| compound | space group | system | functional | result | experiment |
|---|---|---|---|---|---|
| CdZnSn2O6 | R3 | on the lattice of CoZnSn2O6 | HISS | calculated E_g^dir 4.715 eV | - |
| ordered In0.2Ga0.2Al0.6As | Imm2 | - | r²SCAN | calculated E_g^dir 1.481 eV | - |
| Mg4NbPN6 | Cm | - | GGA-PBEsol | calculated E_g^dir 2.321 eV | - |
| ordered AlAs0.25Sb0.75 | P3m1 | - | GW (G0W0@PBEsol) | calculated E_g^dir 0.941 eV | - |
| BaS2 | Immm | (010) biaxial strain, ε = +1.2% | GGA-PBEsol | calculated E_g^dir 1.204 eV | - |
| ordered In0.2Ga0.8N | Imm2 | - | HSEsol | calculated E_g^dir 2.116 eV | In0.2Ga0.8N (alloy, P63mc): band gap = 2.4 eV (film, 298 K, n-type, corrected for Fermi energy using interpolated electron mass, resonant Raman scattering) |
| half-Heusler TaFeSb | F-43m | +0.8% biaxial strain in the (111) plane | HSE | calculated E_g^dir 2.406 eV | - |
| ordered ScIn0.5Ga0.5O3 | P-3m1 | under uniaxial strain of -1% in the [0001] direction | GGA-PBEsol | calculated E_g^dir 2.179 eV | - |
| InNbO4 | Pnc2 | - | HSE | calculated E_g^dir 4.940 eV | - |
| CaMg5As4 | P-3m1 | - | LDA | calculated E_g^dir 1.266 eV | - |
| Mg2ZnC3N6 | C2/m | at 16 GPa | LDA | calculated E_g^dir 3.504 eV | - |
| HgMg3S2Se2 | Pmm2 | - | HLE17 | calculated E_g^dir 2.156 eV | - |
| CdAlSbSe | R3m | -2.4% biaxial strain in the (0001) plane | HSE | calculated E_g^dir 1.146 eV | - |
| Cu2ZnSiS4 | Pmn2_1 | (001) biaxial strain, ε = +1.5% | r²SCAN | calculated E_g^dir 1.658 eV | unstrained Cu2ZnSiS4 (wurtz-stannite, Pmn21): smallest direct gap = 3.48 eV (single crystal, E parallel to c, extrapolated to 0 K, piezoreflectance) |
| ordered Sn0.25Ge0.75O | P1 | (001) biaxial strain, ε = +2.25% | DD-r²SCANH | calculated E_g^dir 2.850 eV | - |
| ordered Mg0.4Cd0.6Se0.2Te0.8 | R3m | (10-10) biaxial strain, ε = +0.8% | HSE | calculated E_g^dir 1.420 eV; strain energy per atom 0.825 meV/atom; average in-plane stress (tensile positive) 0.494 GPa | - |
| Mg7S2Se3Te2 | R3m | +2% (0001) biaxial strain, out-of-plane dimension fixed | HSE | calculated E_g^dir 2.251 eV | - |
| Sc2SSe2 | Immm | under an applied pressure of 1 GPa | HSE | calculated E_g^dir 1.872 eV | - |
| ZrTe2S6 | C2/m | -3% biaxial strain in the (001) plane, other dimensions held | r²SCAN0 | calculated E_g^dir 1.999 eV | - |
| CaAg2S2 | P-3m1 | - | HSE | calculated E_g^dir 1.869 eV | - |
| LiZrPtIn | F-43m | +2% (001) biaxial strain, out-of-plane dimension fixed | r²SCAN | calculated E_g^dir 1.713 eV | - |
| PbScO2F | P2_1/m | - | r²SCANh | calculated E_g^dir 4.170 eV | - |
| MgS2 | Pnnm | - | LDA | calculated E_g^dir 1.794 eV | - |
| CdZnTe2 | P-4m2 | - | GLLB-SC | calculated E_g^dir 1.482 eV | - |